At the BLYP level, the (010) surface of Bi2Te2Se [P21/m] (10.8 Å film) (remark: doubtful: the cell's symmetry or starting geometry may have kept it from a lower structure) shows an ionization potential of 4.86 eV. According to HISS, the (1 0 1) surface plane of BaMg2Bi2 [I4/mmm] (film thickness 17.6 Å) has a calculated band gap of 1.10 eV. According to PET-OMAD-S (machine-learned potential), neutral aluminum on the gallium site (AlGa) (site 3 of 3) in InGa3Al3Sb7 [Imm2] (28-atom supercell, referenced to the pure elements) has a formation energy of 0.00 eV. According to vdW-DF3-opt2, the (1 1 0) surface plane of Sc2PdAg [P4/mmm] (film thickness 14.1 Å) (remark: doubtful: it includes the strain energy of another functional's geometry) has a surface energy of 1.33 J/m². At the rVV10 level, a thallium-for-tin substitution (TlSn) (2-fold site) in Sn2InSbSe5 [P21] (1 in every 8 substituted) shows a substitution energy of 0.35 eV. According to r²SCAN, Cs3CuF6 [P-1] has a calculated widest gap near the Fermi level of 4.266 eV and a calculated gap between filled and empty levels of 2.039 eV. At the OFR2 level, Pt5InBi [P4/mmm] shows a density of states within about 0.4 eV of the Fermi level of 0.396 states/eV per atom. According to GGA-PBEsol, a neutral In vacancy (site 4 of 6) in In6AlP6As [R3m] (42-atom cell, from the pure elements) (remark: doubtful: it relaxed to a cell whose proportions differ from the given one's by over 8%) has a formation energy of 4.10 eV. According to r2SCAN+SOC, an aluminum-for-molybdenum substitution (AlMo) in beta-MoB2 (1 in every 8 substituted) has a density of states within about 0.4 eV of the Fermi level of 0.221 states/eV per atom. At the HSE level, LiCa3SbO6 [R-3c] shows a calculated widest gap near the Fermi level of 5.510 eV and a calculated gap between filled and empty levels of 5.510 eV. At the HSE level, a neutral Cs vacancy (next to 1 Br, 3 Cl and 2 H) in Cs4HCl2Br [P2/m] (32-atom cell) shows a calculated widest gap near the Fermi level of 3.939 eV, a calculated gap between filled and empty levels of 0.000 eV, a net spin moment of the cell of 1 μB and a largest spin moment on one atom of 0.349 μB. According to HSEsol, the (10-10) surface plane of Sc3NiAu2 [P-3m1] (film thickness 4.0 Å) (remark: doubtful: it includes the strain energy of another functional's geometry) has a surface energy of 1.44 J/m². At the GGA-PBEsol level, the neutral silicon self-interstitial (Si_{i}) in Mn2Al3Si2 [Cm] (supercell size: 35 atoms) (remark: doubtful: a label or description may not fit the structure that was computed) shows a density of states within about 0.4 eV of the Fermi level of 0.348 states/eV per atom, a net spin moment of the cell of 0.000 μB and a largest spin moment on one atom of 0.000 μB. At the LDA level, a neutral Zr-on-Hf antisite (next to 9 Hf and 5 Pd) in Hf3ZrPd2 [P4mm] (24-atom cell) shows a density of states within about 0.4 eV of the Fermi level of 0.694 states/eV per atom. According to r2SCAN+D3(BJ), neutral carbon at an interstitial site (C_{i}) in Ta3S2 [I4/mmm] (supercell size: 25 atoms) has a density of states within about 0.4 eV of the Fermi level of 0.427 states/eV per atom. According to HSE, the (10-10) surface of Au5Al [P-62m] (8.6 Å film) (remark: doubtful: the k-mesh, or the interpolation on it, may be too coarse) has a work function of 4.91 eV. At the PET-MAD-S 1.6 (machine-learned potential) level, HfZr3Pt4Al2Bi2 [C2] shows a formation energy of -0.99 eV per atom. According to GGA-PBEsol, PdNiSn [P21/m] has a density of states within about 0.2 eV of the Fermi level of 0.421 states/eV per atom, a shear modulus (Hill average) of 44.03 GPa, a Young's modulus (Hill average) of 120.3 GPa, a Poisson's ratio (Hill average) of 0.366, a longitudinal speed of sound in a polycrystal of 4.499 km/s and a transverse speed of sound in a polycrystal of 2.069 km/s. At the r²SCAN level, a vanadium-for-tantalum substitution in TaWMo3 [I4mm] (dopant: V, 20%) shows a density of states within about 0.4 eV of the Fermi level of 0.421 states/eV per atom. According to GGA-PBEsol, a chlorine-for-oxygen substitution (ClO) (site 4 of 5) in Na2H4NiSe2O10 [P-1] (1 in every 20 substituted) has a substitution energy of 1.57 eV. At the HSE level, the (110) surface of VHfTaC3 [I4mm] (6.6 Å film) shows a calculated band gap of 0.00 eV. At the MACE-MPA-0 (machine-learned potential) level, ScHfZr2Ti4 [Amm2] shows a formation energy of 0.05 eV per atom. At the r²SCAN level, Rb2CaZn2Se2S2 [Cm] shows a formation energy of -1.43 eV per atom. At the mBEEF level, a zinc-for-indium substitution (ZnIn) in In2SnTe [I-42d] (1 in every 16 substituted) (remark: doubtful: it includes the strain energy of another functional's geometry) shows a substitution energy of 0.63 eV.